Computed values

With r2SCAN meta-GGA, we obtain for Ni substituting for Co at the Σ5 (310)[001] symmetric tilt grain boundary in fluorite CoSi2 (substituting for Co 2.9 Å from the boundary plane, one solute atom per 0.89 nm²) (remark: not checked against measurements) a segregation energy from a substitutional site in bulk CoSi2 (negative if bound) of 0.10 eV.

Calculations on CoSi₂(111) (Si-terminated)/WC-type TaN(0001) (Ta-terminated) CSL interface with Ru in place of Co (substitutional at the most loosely packed Co site, 0.86 nm² per solute, 7:12 supercell matching, rotation 10.9°, in-plane strain in TaN of -2.2% and -2.2%) with r2SCAN meta-GGA (remark: not checked against measurements; an idealized interface, with no sites tried inside the TaN) yield a segregation energy from a substitutional site in bulk CoSi2 (negative if bound) of -1.07 eV.

Calculations on S-for-Co substitution at the coincidence-site-lattice interface of CoSi₂(111) and 3C-SiC(111), both Si-terminated (substitutional at the most loosely packed Co site, 1.10 nm² per solute, 9:13 supercell matching, rotation 13.9°, in-plane strain in SiC of 1.5% and 1.5%) with r2SCAN meta-GGA (remark: not checked against measurements; an idealized interface, with no sites tried inside the SiC) yield a segregation energy from a substitutional site in bulk CoSi2 (negative if bound) of 0.16 eV.

Calculations on Cu substituting for Co at the coincidence interface of Si-terminated CoSi₂(111) with Ru(0001) (solute coverage 1 atom per 0.86 nm², 7:13 coincidence cell, 5.2° rotation, Ru strained 2% and 2%) with DFT (PBEsol) (remark: not checked against measurements; an idealized interface, with no sites tried inside the Ru) yield a segregation energy from a substitutional site in bulk CoSi2 (negative if bound) (most stable site) of -0.27 eV.